Computed values

| formula | space group | system | method | remark | result |
|---|---|---|---|---|---|
| CdInPSe | R3m | - | HSE06 | - | theoretical direct band gap 1.30 eV |
| SrLaGaO4 | Cmcm | (021) surface | r²SCAN | - | surface formation energy 1.18 J m⁻² |
| magnesiochromite (magnesium chromite) | - | temperature: 300, mass of: Mg, mass: 54.9 | Boltzmann equation in r2SCAN+U, with Mg's mass set to 54.9 | without scattering by spins | directionally averaged κL at 300 K from the r2SCAN+U phonon BTE with one element's mass altered 51.63 W m-1 K-1; phonon thermal conductivity κph in the best heat-conducting direction at 300 K with the mass of one atomic species altered (Boltzmann transport, r2SCAN with a Hubbard U correction) 51.63 W m-1 K-1; r2SCAN+U BTE phonon thermal conductivity κph in the direction of poorest heat conduction at 300 K, with one element's atomic mass changed 51.63 W m-1 K-1; ratio of highest to lowest directional lattice thermal conductivity at 300 K from the Boltzmann transport equation with r2SCAN+U and a modified atomic mass for one element 1.00; average κL without isotope scattering at 300 K (r2SCAN+U BTE, one element's mass changed) 53.65 W m-1 K-1; a-axis lattice thermal conductivity at 300 K (BTE, r2SCAN+U, atomic mass of one element modified) 51.63 W m-1 K-1 |
| Rb3NaRu2O8 | P-3m1 | - | r2SCAN with the gap of HSE06, with independent particles | - | imaginary refractive index k of the film at 365 nm 0.16; thin-film refractive index (n) at λ = 365 nm 2.10 |
| RbAgO2 | Cmcm | - | PBEsol, with HSE06's band energies | - | acoustic phonon contribution to electron resistivity (to the nearest 5%) 0.00 %; electron transport lifetime τtr 4 fs; mobility of electrons along the most favourable axis, calculated with full matrix elements 9 cm² V⁻¹ s⁻¹; thermopower magnitude at an electron density of 10¹⁸ cm⁻³ from the same model 600 μV/K; electron density-of-states effective mass (HSE06) 2.96 m_e; weighted electron mobility μ(m*_DOS/me)^(3/2) 24 cm² V⁻¹ s⁻¹ |
| CuHg2AlTe4 | Pmn21 | - | r2SCAN+rVV10 | - | net spin moment 0.00 μB/atom |
| LaNiO2(O2) | P-1 | - | r2SCAN+U | - | site magnetic moment (max.) 0.92 μB; saturation magnetization 0.00 T; energetic preference for ferromagnetism over the lowest-lying alternative ordering -5 meV per magnetic atom |
| Ti2NbSn | Cmcm | - | PBEsol | - | ρ_calc 7.29 g/cm3; formation energy ΔEcp relative to the most competing phases -53 meV per atom; total DOS at the Fermi energy 0.96 per eV per atom |
| MnCo3Ga4 | P4/mmm | (111) surface | r²SCAN | - | workfunction 4.56 eV |
| RhNbO4 | C2/m | - | r²SCAN | - | highest principal lattice thermal conductivity (LTC) at 300 K from an r2SCAN phonon BTE calculation 27.63 W m-1 K-1 |
| Pd13Ge2 | C2/m | - | r²SCAN | - | cell volume per atom 14.8 Å³ per atom |
| ZnIn | Cmcm | - | r²SCAN | - | cell volume per atom 20.8 Å³ per atom |